CuAl₂O₄ (copper(II) aluminate) [P1] was studied in r2SCAN+U, where its computed E_g^dir equals 0.58 eV.

Within r²SCAN, Fr₃KF₄ [Cmmm] is found to have a computed E_g^dir of 5.24 eV, a bandgap calculated with spin–orbit coupling (SOC) of 4.89 eV and a computed minimum direct band gap with spin-orbit coupling of 5.03 eV.

Within HSE, BaAg₂GeSeS₃ [Cm] is found to have a computed E_g^dir of 1.88 eV and a bandgap calculated with spin–orbit coupling (SOC) of 1.43 eV.

Within GW (G₀W₀@r2SCAN), Mg₆Ge₂Si [Immm] is found to have a computed E_g^dir of 1.03 eV, a VBM quasiparticle weight Z of 0.76, a renormalisation factor Z at the conduction-band minimum of 0.78, a bandgap calculated with spin–orbit coupling (SOC) of 0.72 eV and a computed minimum direct band gap with spin-orbit coupling of 1.03 eV.

Within r2SCAN+rVV10, Tl₃Y₃HfTe₈ [R-3m] is found to have a computed E_g^dir of 0.42 eV and a bandgap calculated with spin–orbit coupling (SOC) of 0.28 eV.

LiGaPaBr₆ [P-31c] was studied in r2SCAN+rVV10, where its computed E_g^dir equals 1.22 eV and its bandgap calculated with spin–orbit coupling (SOC) equals 0.96 eV.

Rb2Cd5As4 [Cmcm] was studied in HSE, where its computed E_g^dir equals 0.40 eV, its bandgap calculated with spin–orbit coupling (SOC) equals 0.32 eV and its computed minimum direct band gap with spin-orbit coupling equals 0.32 eV.

Within HSE, Zn₂ICl₃ [Pmm2] is found to have a computed E_g^dir of 3.19 eV, a bandgap calculated with spin–orbit coupling (SOC) of 2.79 eV and a computed minimum direct band gap with spin-orbit coupling of 3.05 eV.

Within HSE, Cu₂CdGeSeS₃ [Cm] is found to have a computed E_g^dir of 1.41 eV and a bandgap calculated with spin–orbit coupling (SOC) of 1.41 eV.

Within r2SCAN+rVV10, Na3NdAc2Se6 [C2/m] (remark: 4f levels left out) is found to have a computed E_g^dir of 2.55 eV, a bandgap calculated with spin–orbit coupling (SOC) of 2.33 eV and a computed minimum direct band gap with spin-orbit coupling of 2.47 eV.

BaAu₂O₂ [I4₁/amd] was studied in HSE, where its computed E_g^dir equals 2.62 eV, its bandgap calculated with spin–orbit coupling (SOC) equals 2.08 eV and its computed minimum direct band gap with spin-orbit coupling equals 2.08 eV.

Within HSE, Ag(OH)F [P212121] is found to have a computed E_g^dir of 1.80 eV.